Calculated properties

Crystal  System  Theory  Remark  Result
polar orthorhombic (Pca21) HfO2 with Ba on 6.25% of the cation sites and compensating vacancies on 3.12% of the O sites  (001) film at +2% biaxial strain, one quasi-random Hf30Ba2O62 cell, uniform polarization reversal with oxygen crossing the cation planes, through Pbcm  HSE06 on r2SCAN+rVV10 geometries  not checked against measurements  ferroelectric switching barrier 170.9 meV per formula unit
Rh at a Σ17(530)[001] STGB of bcc Mo  substituting for Mo 0.5 Å from the boundary plane, one solute atom per 0.87 nm²  r2SCAN  this method missed its lab check  segregation energy relative to a substitutional site in bulk Mo (negative = favorable segregation) -1.37 eV
clean Si0.25Ge0.75(001)-2×1  band of the Si-Si stretch of SiH bonded to two Cl and Si (mixed with the symmetric Si-Cl stretch of Cl bonded to Si; motion of the slab's own bonds; one mode per cell) at the reacting site after the step SiH2Cl2(g) → SiHCl2* + H* (at the two atoms of one dimer (bare Si and bare Si)), 2.5 nm² cell  r2SCAN+rVV10  the product may have lower forms  bond length averaged over the stretching bonds 2.317 Å; Cartesian harmonic force constant k coupling the two atoms along their bond 10.0 eV/Å²; relative contribution of the named vibration to the band 33 %
reactant complex of the gas-phase ligand exchange Co(tmeda)Cl2 + Zn(C2H5)2 → Co(tmeda)(C2H5)Cl + Zn(C2H5)Cl  quartet; tmeda: tetramethylethylenediamine  r2SCAN-D4//ωB97X-D3(BJ)  not checked against measurements  enthalpy at 298 K with respect to the infinitely separated reactants -47.5 kJ mol⁻¹
gas-phase ligand exchange SiF4 + Al(N(CH3)2)3 → SiF3N(CH3)2 + Al(N(CH3)2)2F  -  ωB97M-V//ωB97X-D3(BJ)  not checked against measurements  enthalpy of reaction at 298 K -40.1 kJ mol⁻¹; reaction free energy ΔG at 100 °C and 1 bar -54.3 kJ mol⁻¹; reaction free energy ΔG at 200 °C and 1 bar -57.9 kJ mol⁻¹; reaction free energy ΔG at 300 °C and 1 bar -61.5 kJ mol⁻¹; reaction free energy ΔG at 400 °C and 1 bar -65.0 kJ mol⁻¹
SiO2/Si3N4  Si atom (bonded to 3 N at 1.70 to 1.74 Å and 1 Br at 2.20 Å; bonded to the added Br; 2.0 Å into the amorphous Si3N4 from the interface) at a Si dangling bond (backed by three N) with added Br (charge 0; 2.6 Å into the amorphous Si3N4 from the interface) in a stack  PBEsol ΔSCF on HSE06 geometries  atoms' shifts narrowly missed their lab check; one small model of the interface; the frozen core made Si's shifts 12% too large in test molecules  change in the same atom's Si 2p binding energy on introducing the defect 0.57 eV; Si 2p core-level shift in the initial-state approximation, with respect to the same atom in the absence of the defect 0.79 eV; final-state relaxation contribution to the Si 2p BE shift vs. the same atom with no defect -0.22 eV
the gas-phase dissociation BMe3(OMe2)⁺ → BMe3 + Me2O⁺  -  ωB97M-V//ωB97X-D3(BJ)  not checked against measurements  fragmentation energy at 0 K 1.63 eV
bare Ru(0001) surface  band of the rock of CH3 bonded to N (mixed with the antisymmetric deformation of CH3 bonded to N; the highest in wavenumber of 4 such; 5 modes per cell) at the reacting site after the step Ta(NMe2)5 → Ta(NMe2)4* + NMe2*, 1.0 nm² cell  r2SCAN+rVV10  such values missed their lab check in r2SCAN+rVV10; the product may have lower forms  lowest harmonic frequency in the band 1209 cm-1; highest harmonic frequency in the band 1256 cm-1